* NdRuSi$_{2}$ [P2$_{1}$/m, No. 11]: r²SCAN mean net atomic charge of Nd from Bader analysis 1.51 e, mean net atomic charge of Ru from Bader analysis -1.26 e, mean net atomic charge of Si from Bader analysis -0.13 e
* CoRhTe4 [P21/c]: r²SCAN partial DOS of Co 3d states at E$_{F}$ per eV and Co atom 0.16, partial DOS of Rh 4d states at E$_{F}$ per eV and Rh atom 0.21, partial DOS of Te 5s states at E$_{F}$ per eV and Te atom 0.011, partial DOS of Te 5p states at E$_{F}$ per eV and Te atom 0.16
* SrCeInCl$_{6}$ [P-31c, No. 163]: r2SCAN+U E above hull 61 meV per atom, ρ$_{calc}$ 2.94 g/cm^3
* BaLa$_{4}$Si$_{3}$O$_{13}$ [P6$_{3}$, No. 173]: r2SCAN shifted to the HSE06 gap refractive index in the long-wavelength limit 1.82, electronic part of the relative permittivity (ε$_{el}$) 3.31, real refractive index (589 nm) 1.84, long-wavelength birefringence 0.020, optical birefringence at 589 nm 0.022, Abbe coefficient 55
* copper ditelluride (CuTe$_{2}$) [Pnnm, No. 58]: r2SCAN+rVV10 worst-axis resistivity scaling figure of merit ρ$_{0}$ × λ 17.3 ×10⁻¹⁶ Ω m²
* Ca$_{2}$SiS$_{8}$O$_{28}$ [P2$_{1}$/c, No. 14]: r²SCAN shortest S–O bond length 1.42 Å, shortest Si–O bond length 1.77 Å, shortest Ca–O bond length 2.36 Å
* Ti$_{5}$CrFe$_{4}$ [P4/mmm, No. 123]: r²SCAN avg. Im ε$_{inter}$ for λ from 800 to 2500 nm 23
* La4Zn2N [C2/m]: r²SCAN compression modulus 47 GPa
* Cu$_{2}$HgO$_{4}$ [I4$_{1}$/a, No. 88]: r²SCAN in-plane (ab) hole effective mass 5.1 m0, hole effective mass along c 2.7 m0
* Pb$_{2}$MgO$_{5}$ [Cmcm, No. 63]: r²SCAN m$_{e}$* 0.23 m0
* Bi$_{3}$O$_{5}$ [C2/m, No. 12]: r²SCAN C$_{abs}$/V of a small sphere in water (400–700 nm) 3.1 μm²/μm³, C$_{abs}$/V of a small sphere in water (700–1350 nm) 8.4 μm²/μm³
* C7H7ClCuNO2 [P21/c]: r2SCAN+rVV10 2p orbital population per C atom (occupied states) 2.5, C 2p-band center vs. VBM (occupied states) -6.53 eV, 2p orbital population per O atom (occupied states) 4.4, O 2p-band center vs. VBM (occupied states) -6.04 eV, 3p orbital population per Cl atom (occupied states) 5.6, Cl 3p-band center vs. VBM (occupied states) -3.96 eV